Computed values

Within r2SCAN meta-GGA, O vacancy with added H near the amorphous HfO₂/amorphous In₃GaZn₂O₈ interface (in the amorphous HfO₂, 2.0 Å away from interface 1) (remark: one site in one model; a lower structure may be missing; the passivant doesn't stay bonded at the defect; its depth differs with its charge; not checked against measurements) is found to have a binding energy (positive if bound) relative to interstitial H 5.6 Å into the amorphous HfO₂, Fermi level at the VBM of amorphous In₃GaZn₂O₈ of 0.17 eV, an E_bind (> 0 if bound) relative to interstitial H 5.6 Å into amorphous HfO₂, EF at mid-gap (a-In₃GaZn₂O₈) of 0.17 eV and a binding energy of H relative to interstitial H at 5.6 Å into the amorphous HfO₂, positive for bound, EF at the a-In₃GaZn₂O₈ CBM of 0.17 eV.